Task: estimate the PET-OMAD-S (machine-learned potential) result for Zr2HfNbSi4Bi4 (I4mm).
Answer: compression modulus 106 GPa